First-principles data

Q: What does r2SCAN with semicore states give for an In atom (bonded to 5 O at 2.09 to 2.19 Å) in a-InGaO (In:Ga = 3:1) (defect-free, quenched sample 7) (remark: such values missed their lab check, which had only other elements; a learned potential made the glass)?
A: The quadrupole coupling C_Q of ¹¹⁵In is 218 MHz.

Q: What does LAK on r2SCAN geometries give for an In atom (bonded to 5 O; 3.45 Å from the defect) at an O vacancy (charge +2; the missing O was bonded to 1 In and 3 Zn; nearest metals Zn at 2.2 Å, In at 2.3 Å, Zn at 2.3 Å, Zn at 2.5 Å and Zn at 3.3 Å) in a-InZnO (In:Zn = 1:5) (remark: such values missed their lab check, which had only other elements; a learned potential made the glass)?
A: The quadrupole coupling C_Q of ¹¹⁵In is 181 MHz.

Task: estimate the LAK on r2SCAN geometries result for an In atom (bonded to 4 O; to 5 O without the defect; 3.18 Å from the defect) at interstitial H (charge -1; as a hydroxyl; nearest metals Zn at 2.4 Å, In at 2.5 Å, Zn at 2.6 Å, In at 2.8 Å and In at 3.1 Å) in amorphous In-Zn oxide (In:Zn = 2:1) (remark: such values missed their lab check, which had only other elements; a learned potential made the glass; metals trap two of the electrons, and in HSE06 such forms are almost never as stable as charge +1; includes a lasting rearrangement of the glass).
Answer: quadrupole coupling C_Q of ¹¹⁵In -191 MHz

Task: estimate the LAK on r2SCAN geometries result for an In atom (bonded to 6 O; 3.62 Å from the defect) at interstitial H (charge +1; as a hydroxyl; nearest metals Zn at 2.4 Å, In at 2.7 Å, In at 2.8 Å, In at 3.0 Å and In at 3.5 Å) in a-InZnO (In:Zn = 5:1) (remark: such values missed their lab check, which had only other elements; a learned potential made the glass; the sign means little, as η is near 1).
Answer: quadrupole coupling C_Q of ¹¹⁵In -95 MHz

Task: estimate the r2SCAN with semicore states result for an In atom (bonded to 5 O at 2.08 to 2.21 Å) in amorphous In-Ga-Zn oxide (In:Ga:Zn = 10:1:1) (defect-free, quenched sample 7) (remark: such values missed their lab check, which had only other elements; a learned potential made the glass).
Answer: quadrupole coupling C_Q of ¹¹⁵In -202 MHz

Task: estimate the LAK on r2SCAN geometries result for an In atom (bonded to 5 O; 2.70 Å from the defect) at interstitial H (charge -1; as a hydroxyl; nearest metals Ga at 2.4 Å, In at 2.7 Å, In at 2.8 Å, Ga at 3.0 Å and Ga at 3.1 Å) in a-InGaO (In:Ga = 1:1) (remark: such values missed their lab check, which had only other elements; a learned potential made the glass; it may ionize in a larger cell; metals trap two of the electrons, and in HSE06 such forms are almost never as stable as charge +1).
Answer: quadrupole coupling C_Q of ¹¹⁵In 251 MHz

Q: What does r2SCAN with semicore states give for an In atom (bonded to 6 O at 2.14 to 2.35 Å) in a-InGaO (In:Ga = 2:1) (defect-free, quenched sample 8) (remark: such values missed their lab check, which had only other elements; a learned potential made the glass; the sign means little, as η is near 1)?
A: The quadrupole coupling C_Q of ¹¹⁵In is 195 MHz.

Q: What does DFT (r2SCAN) give for an In atom (neighbours O at 2.11, 2.12, 2.12 and 2.13 Å; H at 2.05 Å; nearest metal In at 3.27 Å; 2.05 Å from the defect) at interstitial H (charge -1; as H on metal; nearest metals In at 2.0 Å, In at 2.1 Å, In at 2.4 Å, In at 2.8 Å and In at 3.3 Å) in In2O3 in the amorphous phase (remark: such values missed their lab check, which had only other elements; a learned potential made the glass; usually not the lowest form at this charge)?
A: The quadrupole coupling C_Q of ¹¹⁵In is 292 MHz and the field-gradient asymmetry η is 0.28.

Q: What does DFT (r2SCAN) give for an In atom (bonded to 5 O; 3.96 Å from the defect) at interstitial H (charge +1; as a hydroxyl; nearest metals Ga at 2.4 Å, In at 2.8 Å, Ga at 2.8 Å, Ga at 3.0 Å and In at 3.1 Å) in In-Ga-Zn oxide (amorphous, 1:4:1 metal atomic ratio) (remark: such values missed their lab check, which had only other elements; a learned potential made the glass)?
A: The quadrupole coupling C_Q of ¹¹⁵In is 396 MHz and the field-gradient asymmetry η is 0.48.

Task: estimate the HSE06 on r2SCAN geometries result for an In atom (neighbours O at 2.16, 2.18, 2.22, 2.24 and 2.37 Å; H at 1.77 Å; nearest metal Ga at 2.89 Å; 1.77 Å from the defect) at interstitial H (charge -1; as H on metal; nearest metals In at 1.8 Å, In at 2.7 Å, Zn at 2.8 Å, Zn at 2.9 Å and Zn at 3.5 Å) in amorphous In-Ga-Zn oxide (In:Ga:Zn = 2:1:1) (remark: such values missed their lab check, which had only other elements; a learned potential made the glass; usually not the lowest form at this charge).
Answer: quadrupole coupling C_Q of ¹¹⁵In -222 MHz and field-gradient asymmetry η 0.47

Task: estimate the HSE06 on r2SCAN geometries result for an In atom (bonded to 5 O; to 6 O without the defect; 2.30 Å from the defect) at an O vacancy (charge 0; the missing O was bonded to 3 In; nearest metals In at 1.7 Å, In at 2.0 Å, In at 2.3 Å, Ga at 3.0 Å and Ga at 3.5 Å) in In-Ga-Zn oxide (amorphous, 3:2:1 metal atomic ratio) (remark: such values missed their lab check, which had only other elements; a learned potential made the glass).
Answer: quadrupole coupling C_Q of ¹¹⁵In 239 MHz

Task: estimate the LAK on r2SCAN geometries result for an In atom (bonded to 4 O; to 5 O without the defect; 3.68 Å from the defect) at interstitial H (charge +1; as a hydroxyl; nearest metals Ga at 2.4 Å, Zn at 2.6 Å, In at 2.7 Å, Ga at 3.2 Å and Zn at 3.3 Å) in InGaZnO4 (amorphous, low density, 4.75 g/cm³) (remark: such values missed their lab check, which had only other elements; a learned potential made the glass; includes a lasting rearrangement of the glass).
Answer: quadrupole coupling C_Q of ¹¹⁵In 560 MHz

Task: estimate the LAK on r2SCAN geometries result for an In atom (bonded to 5 O; 3.10 Å from the defect) at an O vacancy with one H 2.4 Å away (charge -1; as H on metal; the missing O was bonded to 2 In and 2 Zn; the metals nearest to the vacant site are In at 1.8 Å, Zn at 2.2 Å, In at 2.4 Å, Zn at 2.4 Å and Zn at 3.5 Å) in a-InZnO (In:Zn = 1:2) (remark: such values missed their lab check, which had only other elements; a learned potential made the glass; it may ionize in a larger cell; metals trap two of the electrons, and in HSE06 such forms are almost never as stable as charge +1).
Answer: quadrupole coupling C_Q of ¹¹⁵In -147 MHz

Q: What does DFT (r2SCAN) give for an In atom (bonded to 5 O; to 6 O without the defect; 3.61 Å from the defect) at an O vacancy with one H 3.5 Å away (charge -1; as H on metal; the missing O was bonded to 1 In and 3 Zn; the metals nearest to the vacant site are Zn at 1.5 Å, Zn at 2.0 Å, Zn at 2.1 Å, In at 2.1 Å and In at 3.5 Å) in a-InZnO (In:Zn = 1:3) (remark: such values missed their lab check, which had only other elements; a learned potential made the glass; it may ionize in a larger cell; metals trap two of the electrons, and in HSE06 such forms are almost never as stable as charge +1)?
A: The quadrupole coupling C_Q of ¹¹⁵In is 285 MHz and the field-gradient asymmetry η is 0.41.

Q: What does LAK on r2SCAN geometries give for an In atom (with a share of the trapped electrons; neighbours O at 2.09, 2.11, 2.25 and 2.33 Å; nearest metal Ga at 2.63 Å; 2.56 Å from the defect) at interstitial H (charge -1; as a hydroxyl; nearest metals Ga at 2.4 Å, In at 2.6 Å, Ga at 2.6 Å, Ga at 2.9 Å and In at 3.2 Å) in a-InGaO (In:Ga = 1:5) (remark: such values missed their lab check, which had only other elements; a learned potential made the glass; metals trap two of the electrons, and in HSE06 such forms are almost never as stable as charge +1; includes a lasting rearrangement of the glass)?
A: The quadrupole coupling C_Q of ¹¹⁵In is 439 MHz and the field-gradient asymmetry η is 0.16.

Task: estimate the HSE06 on r2SCAN geometries result for an In atom (neighbours O at 2.08, 2.12, 2.18, 2.23 and 2.62 Å; H at 1.84 Å; nearest metal In at 2.96 Å; 1.84 Å from the defect) at an O vacancy holding one H (charge +1; as H on metal; the missing O was bonded to 3 In; nearest metals In at 2.1 Å, In at 2.2 Å, In at 2.9 Å, In at 3.7 Å and In at 3.7 Å) in In-Ga-Zn oxide (amorphous, 4:1:1 metal atomic ratio) (remark: such values missed their lab check, which had only other elements; a learned potential made the glass).
Answer: quadrupole coupling C_Q of ¹¹⁵In -238 MHz and field-gradient asymmetry η 0.19

Q: What does LAK on r2SCAN geometries give for an In atom (bonded to 6 O at 2.08 to 2.39 Å) in a-InGaO (In:Ga = 1:2) (defect-free, quenched sample 6) (remark: such values missed their lab check, which had only other elements; a learned potential made the glass)?
A: The quadrupole coupling C_Q of ¹¹⁵In is 224 MHz.

Task: estimate the DFT (r2SCAN) result for an In atom (bonded to 6 O; 3.97 Å from the defect) at an O vacancy holding one H (charge +1; as H on metal; the missing O was bonded to 2 In and 2 Zn; nearest metals In at 1.8 Å, In at 2.1 Å, Zn at 2.4 Å, Zn at 2.7 Å and Zn at 2.9 Å) in In-Ga-Zn oxide (amorphous, 5:1:6 metal atomic ratio) (remark: such values missed their lab check, which had only other elements; a learned potential made the glass; includes a lasting rearrangement of the glass).
Answer: quadrupole coupling C_Q of ¹¹⁵In -75 MHz and field-gradient asymmetry η 0.66

Task: estimate the r2SCAN with semicore states result for an In atom (bonded to 6 O at 2.05 to 2.60 Å) in In-Ga-Zn oxide (amorphous, 1:3:6 metal atomic ratio) (defect-free, quenched sample 5) (remark: such values missed their lab check, which had only other elements; a learned potential made the glass).
Answer: quadrupole coupling C_Q of ¹¹⁵In -361 MHz

Task: estimate the r2SCAN with semicore states result for an In atom (bonded to 5 O at 2.02 to 2.31 Å) in In-Ga-Zn oxide (amorphous, 2:1:3 metal atomic ratio) (defect-free, quenched sample 7) (remark: such values missed their lab check, which had only other elements; a learned potential made the glass).
Answer: quadrupole coupling C_Q of ¹¹⁵In -333 MHz

Task: estimate the HSE06 on r2SCAN geometries result for an In atom (bonded to 5 O and 1 H; to 5 O without the defect; 2.01 Å from the defect) at interstitial H (charge -1; as H on metal; nearest metals Zn at 1.6 Å, In at 2.0 Å, Zn at 2.7 Å, Zn at 2.8 Å and Zn at 3.1 Å) in amorphous In-Ga-Zn oxide (In:Ga:Zn = 4:2:3) (remark: such values missed their lab check, which had only other elements; a learned potential made the glass; usually not the lowest form at this charge; includes a lasting rearrangement of the glass).
Answer: quadrupole coupling C_Q of ¹¹⁵In -135 MHz

Task: estimate the LAK on r2SCAN geometries result for an In atom (with a share of the trapped electrons; neighbours O at 2.10, 2.14, 2.15 and 2.24 Å; nearest metal Zn at 2.85 Å; 4.5 Å from the defect) at interstitial H (charge -1; as a hydroxyl; nearest metals In at 2.6 Å, Zn at 2.6 Å, Zn at 2.6 Å, In at 2.7 Å and In at 2.8 Å) in amorphous In-Ga-Zn oxide (In:Ga:Zn = 2:1:2) (remark: such values missed their lab check, which had only other elements; a learned potential made the glass; it may ionize in a larger cell; metals trap two of the electrons, and in HSE06 such forms are almost never as stable as charge +1).
Answer: quadrupole coupling C_Q of ¹¹⁵In 248 MHz and field-gradient asymmetry η 0.66

Q: What does DFT (r2SCAN) give for an In atom (bonded to 5 O and 1 H; to 6 O without the defect; 2.06 Å from the defect) at interstitial H (charge -1; as H on metal; nearest metals In at 1.8 Å, In at 2.1 Å, Ga at 2.7 Å, Ga at 2.8 Å and In at 3.2 Å) in In-Ga-Zn oxide (amorphous, 2:3:1 metal atomic ratio) (remark: such values missed their lab check, which had only other elements; a learned potential made the glass; the structure isn't a minimum in HSE06; usually not the lowest form at this charge; includes a lasting rearrangement of the glass)?
A: The quadrupole coupling C_Q of ¹¹⁵In is 190 MHz and the field-gradient asymmetry η is 0.83.

Task: estimate the HSE06 on r2SCAN geometries result for an In atom (bonded to 4 O; 2.62 Å from the defect) at interstitial H (charge +1; as a hydroxyl; nearest metals Ga at 2.5 Å, In at 2.6 Å, In at 2.7 Å, Ga at 2.9 Å and Zn at 3.0 Å) in In-Ga-Zn oxide (amorphous, 1:1:2 metal atomic ratio) (remark: such values missed their lab check, which had only other elements; a learned potential made the glass).
Answer: quadrupole coupling C_Q of ¹¹⁵In -282 MHz